[r²SCAN] Fe2VAl (P-3m1, #164): shear modulus = 161 GPa, Young's modulus = 394 GPa